DFT results

Compound, System, Theory, Remark, Nuclear quadrupole coupling constant C_Q of ¹⁷O [MHz]
amorphous InGaZnO4 (a-InGaZnO4), "O atom (bonded to 1 In and 2 Ga at 1.88 to 2.21 Å), defect-free, quenched sample 1", r2SCAN with semicore states, such values missed their lab check; a learned potential made the glass, 5.73